First-principles data

With PBEsol on HSE06 geometries, we obtain for C at the N position next to O at the N position in h-boron nitride (at the measured lattice, charge +1, spin 1/2, about Cs symmetry, nucleus: N with 3 B at 1.42 to 1.46 Å, 2.52 Å from the atom with the most spin) an isotropic hyperfine parameter A_iso of ¹⁴N of 0.35 MHz, a ¹⁴N anisotropic hyperfine constant b (A∥ = a + 2b) of 1.64 MHz, a ¹⁴N quadrupole coupling constant e²qQ/h of -0.68 MHz and a spin density integrated over the atom's Voronoi cell of 0.031 electrons.
With HSE06, we obtain for B at the Ga position next to Li at the Ga position in wurtzite gallium mononitride (charge -1, spin 1/2, about C1 symmetry, nucleus: N with 1 B at 1.61 Å and 2 Ga at 2.01 to 2.02 Å, with the most spin) an isotropic hyperfine parameter A_iso of ¹⁴N of 33.0 MHz, a ¹⁴N anisotropic hyperfine constant b (A∥ = a + 2b) of 37.9 MHz, a ¹⁴N quadrupole coupling constant e²qQ/h of 3.96 MHz, an asymmetry parameter η of 0.32, a spin density integrated over the atom's Voronoi cell of 0.812 electrons and a s-projected spin magnetization within the atom's PAW sphere of 0.022 electrons.
With DD-PBE0 on HSE06 geometries, we obtain for Ca at the Al position next to Y at the Al position in w-aluminium nitride (charge +1, spin 1, about Cs symmetry, nucleus: N with 3 Al at 1.90 to 1.95 Å and 1 Ca at 2.21 Å, with the most spin, mean of 2 alike) an isotropic hyperfine parameter A_iso of ¹⁴N of 11.7 MHz, a ¹⁴N anisotropic hyperfine constant b (A∥ = a + 2b) of 17.8 MHz, a ¹⁴N quadrupole coupling constant e²qQ/h of 5.11 MHz and a spin density integrated over the atom's Voronoi cell of 0.751 electrons.
Calculations on B at the Si position next to Ge at the Si position in beta-trisilicon tetranitride (charge 0, spin 1/2, about Cs symmetry, nucleus: N with 1 B at 1.69 Å, 1 Si at 1.81 Å and 1 Ge at 1.89 Å, with the most spin) with HSE06 yield an isotropic hyperfine parameter A_iso of ¹⁴N of 32.7 MHz, a ¹⁴N anisotropic hyperfine constant b (A∥ = a + 2b) of 37.1 MHz, a ¹⁴N quadrupole coupling constant e²qQ/h of 2.95 MHz, an asymmetry parameter η of 0.29, a spin density integrated over the atom's Voronoi cell of 0.748 electrons and a s-projected spin magnetization within the atom's PAW sphere of 0.021 electrons.